| Formula | Space group | System | Functional | Remark | Result |
|---|---|---|---|---|---|
| an extra Ir atom in amorphous SiO2 of ordinary density, built by bond switching | - | charge +1, Fermi level at mid-gap, mean over cells' lowest sites | HSE06 on r2SCAN geometries | not checked against measurements; the glass is a bond-switching model | solution energy with a gas-phase Ir atom as reference -1.36 eV |
| clean Ru(0001) | - | ordered monolayer of the sulfonic acid C10H5F17O3S (R-SO3H → RSO3* + ½ H2, R = 1H,1H,2H,2H-perfluorodecyl), 1-molecule cell, 2.27 molecules/nm² | rev-vdW-DF2 | not checked against measurements | per-molecule reaction energy ΔE$_{r}$ (from the uncoated surface and gaseous reactant, ΔE$_{r}$ < 0 favorable) -2.23 eV; reaction energy per unit area relative to the uncoated surface and gas-phase molecules (negative = favorable) -5.1 eV/nm²; work function of the bare surface 5.34 eV |
| pristine ($\bar{1}$11) facet of m-HfO$_{2}$ | - | surface Hf atom (bonded to 6 O, and to O of the adsorbate; 1.4 Å below the adsorbate-free surface's top heavy atom; one of 2 alike) beside reacted CF3COOH (split into C2F3O2 (on Hf) and H (on O)), adsorbate coverage of 0.76 per nm² | HSE06 ΔSCF on r2SCAN+rVV10 geometries | its lab check passed, but had no case like this; its calibration, in a metal, may not carry over; other products may be lower; less sure for a transition metal in a compound | Hf 4f7/2 binding energy (referenced to the vacuum level of the adsorbate-free surface, calibrated to one measured line) 21.59 eV |
| ($\bar{1}$11) surface of HfF$_{4}$ | - | reaction Hf* + 4 F* + 3 Al(CH3)3(g) → Hf vacancy + HfF(CH3)3(g) + 3 AlF(CH3)2(g) at a top Hf atom (originally bonded to 6 F), 1.78 nm² slab cell | rev-vdW-DF2//r2SCAN+rVV10 | r2SCAN+rVV10 missed its lab check on which materials etch | overall reaction energy per removed atom 3.09 eV |
| antipolar o-ZrO$_{2}$ (010) film (Pbca, freestanding, 6 cation layers thick) | - | Miller indices referred to a 10.1 × 5.3 × 5.1 Å cell, under +1.5% biaxial strain, clean surfaces | PBEsol on r2SCAN+rVV10 geometries | not checked against measurements; it may have no barrier to the lower form; only metastable | surface energy σ (mean of both faces, relative to the equally strained crystal) 1.4 J/m²; E$_{rel}$ (ref. bulk m-phase, P21/c, at zero strain) 460.6 meV per cation; abs. face-to-face vacuum-level offset 0.00 eV |
| gas-phase reaction TiCp(OMe)3 → Ti(OMe)3 + Cp | - | - | a collision-limit estimate on PBE0-D3(BJ) | not checked against measurements | log10 of an upper bound on the high-pressure rate constant in s⁻¹ at 200 °C -10.3; log10 of an upper bound on the high-pressure rate constant in s⁻¹ at 300 °C -4.8; log10 of an upper bound on the high-pressure rate constant in s⁻¹ at 400 °C -1.0 |
| the reaction Si2Cl6* → 2 SiCl3* on Ni-terminated δ-Ni2Si(100) (axes b < a < c) precovered with 1.9 PF3 per nm² | - | 1.05 nm² cell | optB88-vdW//rev-vdW-DF2 | the same calculation in rev-vdW-DF2 missed its lab check on clean surfaces' barriers; close to its periodic image, so may depend on the cell's size; only an estimate, as no saddle converged | E$_{TS}$ − E$_{IS}$, with the adsorbed reactant as initial state 0.69 eV; activation barrier for the back reaction starting from separately adsorbed products 2.73 eV |
| amorphous In-Zn oxide (In:Zn = 2:1) | - | In atom (bonded to 4 O; 3.04 Å from the defect) at an O vacancy (charge +2; the missing O was bonded to 3 In and 1 Zn; nearest metals In at 2.3 Å, Zn at 2.4 Å, In at 2.7 Å, In at 2.8 Å and In at 3.0 Å) | DFT-r2SCAN | such values missed their lab check, which had only other elements; a learned potential made the glass; includes a lasting rearrangement of the glass | C_Q (e²qQ/h) of ¹¹⁵In -284 MHz; asymmetry parameter η of the electric field gradient tensor 0.83 |
| gaseous PhCHO | - | name: benzaldehyde | binary-encounter-Bethe (BEB) theory on G0W0 levels//ωB97X-D3(BJ) | not checked against measurements | total electron-impact ionization cross section at 10 eV 0.0819 Å²; total electron-impact ionization cross section at 12 eV 0.823 Å²; total electron-impact ionization cross section at 15 eV 2.34 Å²; total electron-impact ionization cross section at 20 eV 5.80 Å²; total electron-impact ionization cross section at 30 eV 11.2 Å²; total electron-impact ionization cross section at 50 eV 15.9 Å² |
| PtAl$_{2}$ | #225 | fluorite, sheared on the (110) plane in the [1$\bar{1}$0] direction, all other stresses relaxed to zero | RPBE | past the peak, where the crystal may have given way; past the first instability in r2SCAN | shear force per unit deformed area at 43.8% shear strain 13.4 GPa |
| rutile GeO$_{2}$ | #136 | As substitutional on Ge, total magnetization (μB): 1 for q = 0, 0 for q = -1 | HISS | one charge is never the lowest (negative U); this method missed its lab check | (0/-) charge transition level above the VBM 4.03 eV; (0/-) charge transition level below the CBM 1.01 eV |
| ligand redistribution ScBr$_{3}$(g) + SiCl(CH$_{3}$)$_{3}$(g) → ScBr$_{2}$Cl(g) + SiBr(CH$_{3}$)$_{3}$(g) | - | - | ωB97X-D3(BJ) | - | reaction entropy ΔS$_{r}$ (298 K, 1 bar) 10.9 J/(mol K); zero-point energy correction to the reaction enthalpy -0.1 kJ/mol |
| aqueous Si-O scission with H$_{3}$PO$_{4}$ as the etching species (SiH$_{2}$(GeH$_{3}$)-OH cluster for SiGe) | - | 3 additional explicit water molecules, 1 M etchant, direct pathway without adduct formation | ωB97M-V/C-PCM//B3LYP-D4 | this method missed its lab check | Gibbs energy of activation at 25 °C taken as the largest increase from the reactants or any preceding minimum 80.5 kJ/mol; log10 k (Eyring, per bond, k in s⁻¹, 25 °C, 1 M etchant) -1.3 |
| antiparallel bilayer of GaSe-type AlS on GaS in AbbA CbbC stacking | - | site order bottom to top, uppercase = anion, coherently strained layers | rev-vdW-DF2 | not checked against measurements | theoretical VBM–CBM gap 1.8 eV |
| diffusion of Mo along the coincidence interface between Rh(111) and N-terminated TiN(111) | - | 16:13 coincidence cell, rotation angle 13.9°, TiN strained by -0.4% and -0.4% | DFT-r2SCAN | this method missed its lab check; an idealized interface | E$_{m}$ of the Mo–vacancy complex on Rh sites, ∥ [$\bar{1}$01] 2.07 eV; E$_{m}$ of the Mo–vacancy complex on Rh sites, ∥ [1$\bar{2}$1] 2.07 eV |
| O vacancy near the SiO$_{2}$/4H-SiC(11$\bar{2}$0) interface | - | 1.2 Å into the amorphous SiO2 from interface 1, total charge 0, reaction: Si-Si + H2 → Si-H + H-Si | r2SCAN+rVV10 + transition-state theory with a kT/h prefactor | one path at one site in one model; not checked against measurements | log10 of the ZPE-corrected forward rate constant in s⁻¹ at 125 °C -7.2; log10 of the ZPE-corrected forward rate constant in s⁻¹ at 400 °C 1.3; zero-point-corrected log10 of the reverse reaction rate in s⁻¹ at 125 °C -13.7; zero-point-corrected log10 of the reverse reaction rate in s⁻¹ at 400 °C -2.6 |
| NbSi2 | P6222 | Au on Nb's site, rich limits set by the pure elements or spontaneous vacancies, ignoring other compounds | RPBE on r2SCAN geometries | not checked against measurements | Au impurity formation energy in the Nb-rich limit, referenced to bulk Au 3.43 eV; Au impurity formation energy in the Si-rich limit, referenced to bulk Au 1.85 eV |
| amorphous In-Ga-Zn oxide (In:Ga:Zn = 2:1:1) | - | O atom (bonded to 1 In, 1 Ga and 1 Zn; 3.86 Å from the defect) at an O vacancy (charge +2; the missing O was bonded to 1 In and 2 Ga; nearest metals Ga at 1.7 Å, Ga at 2.2 Å, In at 2.3 Å, Zn at 3.1 Å and In at 3.3 Å) | DFT-r2SCAN | not checked against measurements; a learned potential made the glass; includes a lasting rearrangement of the glass; without the cell's charged background, about 0.2 eV higher per unit of positive charge; with the core hole its sign may differ | initial-state O 1s core-level shift (CLS) from the mean O binding energy in the defect-free film -0.02 eV; initial-state contribution to the O 1s binding energy shift, referenced to the same atom with no defect present 0.10 eV |
| 3C-SiC | F-43m | I on C's site, charge +1, no free-carrier scattering | PBEsol (partly with r2SCAN force constants) + T-matrix and Boltzmann transport | the same calculation in r2SCAN missed its lab check on dopants that give free carriers; the defect's scattering is probably a little low; may not be converged in the phonon mesh; rough, as it's largely extrapolated to long waves; from a small supercell, whose images affect the defect strongly | lattice thermal conductivity (LTC) with 1 × 10^21 defects/cm^3 at room temperature 48.6 W m-1 K-1 |
| IrO$_{2}$ | #136 | Pt substitutional on O | RPBE on r2SCAN geometries | not checked against measurements | defect formation energy of dissolved Pt, chemical potentials set by bulk Pt and O$_{2}$ 5.96 eV |
| SiH$_{2}$I$_{2}$(ads) → SiHI$_{2}$(ads) + H(ads) on Si-terminated PtSi(011), axes b < a < c, at an F precoverage of 5.1 nm⁻² | - | slab cell with a surface area of 1.58 nm² | harmonic transition-state theory on optB88-vdW//rev-vdW-DF2 | the same calculation in rev-vdW-DF2 missed its lab check on clean surfaces' barriers | log10 of the reverse rate constant in s⁻¹ at 300 °C, per site at unit coverages 8.6 |
| H$_{3}$O⁺-assisted cleavage of the Si–N bond of Si(NH$_{2}$)(OH)$_{2}$-NHSiH$_{3}$ (a Si3N4 model cluster) by H$_{3}$PO$_{4}$ in water | - | with 3 extra water molecules treated explicitly, 1 mol L⁻¹ preassembled etchant, via an associative pathway | r2SCAN-D4/SMD//B3LYP-D4 | this method missed its lab check; the change with temperature is unreliable; probably overstates the barrier, as another protonated group would leave first; ωB97M-V's Si-N barriers are far below those from measured etch rates | log10 of the Eyring rate constant per bond (s⁻¹) at 80 °C and 1 M preassociated etchant 9.4; log10 of the Eyring rate constant per bond (s⁻¹) at 160 °C and 1 M preassociated etchant 10.0 |
| Si–N bond cleavage in the silicon nitride cluster model Si(NH$_{2}$)$_{2}$(OH)-N(SiH$_{3}$)$_{2}$ by two HF molecules in aqueous solution | - | with 3 extra water molecules treated explicitly, 1 mol L⁻¹ preassembled etchant, via an associative pathway | PBE0-D3(BJ)/SMD//B3LYP-D4 | this method missed its lab check | Gibbs energy ΔG of the post-reactive complex relative to the reactants at infinite separation (25 °C) -119.7 kJ/mol |
| Si2N2O | Cmc21 | N on O's site, net spin 1 μB at charge 0 and 0 μB at charge -1 | r2SCAN + one-dimensional multiphonon theory with HSE06 coupling | from an extrapolated curve; other routes probably dominate; near or past the s-wave limit, so it only shows fast capture; such values missed their lab check badly, and real capture can be far faster | direct nonradiative multiphonon hole capture cross section at room temperature, initial charge state -1 1.3e-13 cm² |